- hafnon (HfSiO₄), Si vacancy, charge 0, spin 1, about C1 symmetry, nucleus: Hf with 8 O at 2.01 to 2.39 Å, 3.32 Å from the atom with the most spin: PBEsol on HSE06 geometries (remark: a lower, rearranged state exists; the state is in doubt; the isotropic part lacks core polarization) ¹⁷⁷Hf Fermi contact hyperfine interaction 6.85 MHz, ¹⁷⁷Hf dipolar HFC A_dip (A∥ = A_iso + 2A_dip) 1.69 MHz
- an O vacancy near the interface of amorphous Al2O3 on amorphous InGa3Zn2O8, 1.1 Å into the amorphous InGa3Zn2O8 from interface 1, total charge +2, reaction: H in the O vacancy + H on a nearby anion → the vacancy + H2: HISS (remark: one path at one site in one model; the reactants have a lower arrangement; not checked against measurements) energy barrier from the initial state to the transition state 1.24 eV, energy difference between final and initial states, E_f − Ei 0.59 eV
- transition state of the gas-phase reaction Hf(MeCp)2(CH3)2 + B(OH)(OSiH3)2 → Hf(OB(OSiH3)2)(MeCp)2(CH3) + CH4, singlet path; second reactant: a molecular model of boron's hydroxyl; surface modeled: silica: ωB97X-D3(BJ) magnitude of the imaginary wavenumber 543 cm⁻¹, Hf–H bond length (additional bond between the reactants) 2.19 Å, Hf-H Mayer bond order (extra bond between the reactants) 0.14, Hirshfeld charge of the first reactant fragment 0.11 e
- amorphous Si2N2O with 1.7 NH2, 3.4 OH and 3.4 NH per nm², surface N atom (bonded to 2 H and 2 Si; donating an H bond to Cl, donating an H bond to N; 2.1 Å below the adsorbate-free surface's top heavy atom) beside reacted HCl (split into Cl (with no bond to the surface) and H (on N)), coverage 0.85 × 10¹⁴ cm⁻²: r2SCAN+rVV10 (remark: one small patch, and a learned potential made the glass; the surface is metastable, as it has a lower form; other products may be lower) minimum bond distance r_min(N–H) 1.03 Å, length of the longest nitrogen–hydrogen bond 1.08 Å, length of the N–Si bond 1.79 Å, H···A contact length of the donated hydrogen bond (A = N) 2.01 Å, H···A contact length of the donated hydrogen bond (A = Cl) 1.91 Å
- amorphous Si₃N₄, surface groups: 4.3 NH₂/nm² + 4.3 NH/nm², reaction [C5H7O2]* + Mo(NtBu)2(NMe2)2 → NMe2* + [C5H7O2]Mo(NtBu)2(NMe2) (Mo(NtBu)2(NMe2)2 = bis(tert-butylimido)bis(dimethylamido)molybdenum) at a full inhibitor layer of acetylacetone (enol) (bound by Hacac + NH2* → C5H7O2* + NH3; 3.4 per nm²), 1.16 nm² slab cell, gas phase at 10 Pa: transition-state theory on ωB97M-V//r2SCAN+rVV10 (remark: not checked against measurements; from a constrained structure, not a true saddle; its edge-sharing tetrahedra may be unusually reactive; one patch of a glass that a learned potential made; the slab has a lower form; with estimated vibrations) decadic logarithm of the reaction probability per incident molecule at 250 °C -53.3
- second transition structure in the reaction where the OH⁻ anion cleaves the Si–N bond of Si(NH₂)₃–NHSi(NH₂)₃ (a molecular model of silicon nitride) in water, 3 further explicit waters, etchant at 1 mol/L, associative path; at this point: H transfer: ωB97M-V/SMD//B3LYP-D4 Si-N Wiberg bond order (bond to the leaving group) 0.69, IAO partial charge of the central Si 1.70 e, intrinsic atomic orbital (IAO) charge of the departing nitrogen -1.18 e
- polar orthorhombic (Pca21) HfO2 with Mg on 6.25% of the cation sites and compensating vacancies on 3.12% of the O sites, (111) film at 0% biaxial strain, one quasi-random Hf30Mg2O62 cell, single domain, axis 1 the long one and 3 along the polarization as counted from fluorite: LDA (remark: not checked against measurements) elastic stiffness C11 384 GPa, elastic stiffness C22 393 GPa, elastic stiffness C33 399 GPa, elastic stiffness C23 138 GPa, elastic stiffness C13 126 GPa, elastic stiffness C12 157 GPa
- a-Sc₂O₃, reaction Sc-O + H2O → Sc-OH + H-O of one molecule with one Sc-O bond, at one representative 2.31 Å Sc–O bond, attacked Sc coordinated by 7 O, leaving O by 4 Sc at 90°, 100° and 132° to that bond: rev-vdW-DF2 on r2SCAN+rVV10 geometries (remark: barely checked against measurements; a learned potential made the glass; other bonds change too; probably about 0.2 eV too low, to judge by coupled cluster on molecules; the search is unsure in glasses with a metal; includes the molecule's move from another atom, where it may react more easily; a higher saddle may lie on the way) ΔE‡ relative to the molecule's lowest minimum beside the bond 0.81 eV
- Al_W in the outermost atomic layer of W(110): rev-vdW-DF2 (remark: this method missed its lab check on pure metals) energy to replace one tungsten atom with aluminum using the elemental solids as reservoirs -1.06 eV, segregation energy relative to the equivalent site 4.4 Å below the surface (negative if this site is favored) -1.14 eV
- oxidation of the Ge–Si linkage in the SiGe model compound GeH(SiH₃)(OH)–SiH₃ with AcOOH in H2O, explicit solvation by 3 extra waters, 1 molar etchant, oxidation in more than one elementary step: PBE0-D3(BJ)/SMD//B3LYP-D4 (remark: this method missed its lab check; ωB97M-V's barriers for Ge and SiGe are far above those from measured etch rates) Δ‡G at 25 °C (greatest increase from the reactants or any preceding local minimum) 72.5 kJ mol⁻¹, lg(k/s⁻¹) per bond from Eyring theory at 25 °C and c(etchant) = 1 mol/L 0.1
- silylated a-SiO₂ (OSiMe3: 2.1 nm⁻², OH: 2.1 nm⁻²), etch step (*O)3Si(OSi(CH3)3) + HCl(g) → (*O)2SiCl(OSi(CH3)3) + *OH (HCl breaking the Si-O back bond), four-coordinate Si site, Si-O = 1.59/1.61/1.65/1.65 Å in the initial state, 1.65 Å bond dissociates, 1.45 nm² periodic cell: HSE06-D3(BJ)//r2SCAN+rVV10 (remark: not checked against measurements; one patch of a glass that a learned potential made; one site of one small amorphous model) adsorption energy ΔE_ads of the unreacted species (more negative = more strongly bound) -0.36 eV, ΔE_rxn from isolated reactants to product -0.95 eV
- amorphous InGaZnO4 of low density (5.53 g/cm³), O atom (bonded to 1 In, 1 Ga and 2 Zn; 3.91 Å from the defect) at an O vacancy holding one H (charge -1; as H on metal; the missing O was bonded to 2 In and 1 Ga; nearest metals In at 1.9 Å, Ga at 1.9 Å, In at 2.1 Å, Zn at 3.9 Å and Zn at 3.9 Å): LAK on r2SCAN geometries (remark: such values missed their lab check; a learned potential made the glass; metals trap two of the electrons, and in HSE06 such forms are almost never as stable as charge +1; the sign means little, as η is near 1) ¹⁷O quadrupole coupling C_Q (eQV_zz/h) -2.86 MHz